When C substituting for Si at the coincidence interface of tetragonal MoSi2(110) with Si-terminated 3C-SiC(111) (one solute atom per 0.71 nm², matched at 4:9 surface cells, rotated by 0.1°, SiC strained by -2% and -2.3%) is calculated with DFT-r2SCAN (remark: not checked against measurements; an idealized interface, with no sites tried inside the SiC; a lower, rearranged form isn't counted; may not be fully relaxed), the substitutional-solute segregation energy to the MoSi2 fracture surface from bulk MoSi2 (negative for favorable segregation) is -1.55 eV.
We ran r2SCAN+rVV10 on Te-doped polar orthorhombic HfO2 (Pca2₁) with Te on 12.5% of cation sites (0 GPa, Hf28Te4O64 quasirandom supercell, single configuration) and found that its V/N_cation is 33.78 Å3 and its mean polar displacement of the anions from their fluorite sites is 0.265 Å.
When gaseous Ir(CO)(NO) (name: carbonyl(nitrosyl)iridium) is calculated with ωB97X-D3(BJ), the ZPE is 0.440 eV, the harmonic wavenumber of the lowest-frequency vibration is 85 cm^-1 and the highest harmonic vibrational frequency is 2134 cm^-1.
We ran DFT-r2SCAN on an In atom (bonded to 6 O; 3.84 Å from the defect) at an O vacancy holding one H (charge -1; as H on metal; the missing O was bonded to 1 In, 1 Ga and 1 Zn; nearest metals Zn at 1.9 Å, In at 2.2 Å, Ga at 2.4 Å, Ga at 3.0 Å and Ga at 3.4 Å) in amorphous multicomponent oxide with In, Ga and Zn cations in a mole ratio of 2:1:1 (remark: such values missed their lab check, which had only other elements; a learned potential made the glass; metals trap two of the electrons, and in HSE06 such forms are almost never as stable as charge +1; includes a lasting rearrangement of the glass) and found that its QCC C_Q for In-115 is -253 MHz and its EFG asymmetry parameter η is 0.40.